First-principles data

* cubic InCd3 (space group Pm-3m), +0.8% biaxial strain in the (001) plane: SevenNet-l3i5 (machine-learned potential) (remark: without LO-TO splitting) ω_max(Γ) 78 cm⁻¹
* monoclinic C10H4F3NO2S (space group P21/c), at 4 GPa: r2SCAN+D3(BJ) (remark: without LO-TO splitting) ω_max(Γ) 3322 cm⁻¹
* rhombohedral PtNb7 (space group R-3m): SevenNet-l3i5 (machine-learned potential) (remark: without LO-TO splitting) ω_max(Γ) 206 cm⁻¹
* tetragonal CuNiCo2 (space group P4mm): GGA-PBEsol (remark: without LO-TO splitting) ω_max(Γ) 281 cm⁻¹
* tetragonal Ir2FeNb (space group P4/mmm): r²SCAN (remark: doubtful; without LO-TO splitting) ω_max(Γ) 223 cm⁻¹
* tetragonal PtNb2 (space group I4/mcm): GGA-PBEsol (remark: without LO-TO splitting) ω_max(Γ) 269 cm⁻¹
* tetragonal Pt3Ta (space group I4/mmm): HSE06 (remark: without LO-TO splitting) ω_max(Γ) 187 cm⁻¹
* rhombohedral Ru3PbBa2O9 (space group R-3m): SevenNet-l3i5 (machine-learned potential) (remark: without LO-TO splitting) ω_max(Γ) 602 cm⁻¹
* Ta2PtAl3 (space group R-3m): HSE06 (remark: without LO-TO splitting) ω_max(Γ) 548 cm⁻¹
* Sr2TiPbO6 (space group R-3): r²SCAN (remark: without LO-TO splitting) ω_max(Γ) 744 cm⁻¹
* monoclinic C7H10O5 (space group P21), at 6 GPa: PET-OMAD-S+D3(BJ) (machine-learned potential) (remark: without LO-TO splitting) ω_max(Γ) 3120 cm⁻¹
* Zr4ZnCdC2 (space group P-6m2): PET-MAD-S 1.6 (machine-learned potential) (remark: without LO-TO splitting) ω_max(Γ) 537 cm⁻¹
* orthorhombic Ni5Ir (space group Cmmm): PET-OMat-S (machine-learned potential) (remark: without LO-TO splitting) ω_max(Γ) 266 cm⁻¹
* cubic palladium monotelluride (space group Fm-3m), +0.5% biaxial strain in the (001) plane: PET-OMat-S (machine-learned potential) (remark: without LO-TO splitting) ω_max(Γ) 132 cm⁻¹
* monoclinic AlMn3Te6 (space group Pm): SevenNet-0 (machine-learned potential) (remark: without LO-TO splitting) ω_max(Γ) 307 cm⁻¹
* gamma-In4Cu9, at 5 GPa: GGA-PBEsol (remark: without LO-TO splitting) ω_max(Γ) 252 cm⁻¹
* hexagonal LiICl2 (space group P63/mmc): MACE-MPA-0 (machine-learned potential) (remark: without LO-TO splitting) ω_max(Γ) 333 cm⁻¹
* In5NAs2Sb2 (space group R3m): MACE-MPA-0 (machine-learned potential) (remark: without LO-TO splitting) ω_max(Γ) 486 cm⁻¹
* tetragonal SnRhTa4 (space group I422): MACE-MPA-0 (machine-learned potential) (remark: without LO-TO splitting) ω_max(Γ) 284 cm⁻¹
* cubic NiTa (space group Pm-3m): SG4 (remark: without LO-TO splitting) ω_max(Γ) 145 cm⁻¹
* C6H4S4 (space group P-1), at 1 GPa: HSE06+D3(BJ) (remark: without LO-TO splitting) ω_max(Γ) 3262 cm⁻¹
* monoclinic C6H4N2Se (space group P21/c), at 3 GPa: HSE06+D3(BJ) (remark: without LO-TO splitting) ω_max(Γ) 3261 cm⁻¹
* orthorhombic Al2In2B3N7 (space group Imm2): GGA-PBEsol (remark: without LO-TO splitting) ω_max(Γ) 1001 cm⁻¹
* rhombohedral Al3GaSc3P7 (space group R3m): PET-MAD-S 1.6 (machine-learned potential) (remark: without LO-TO splitting) ω_max(Γ) 455 cm⁻¹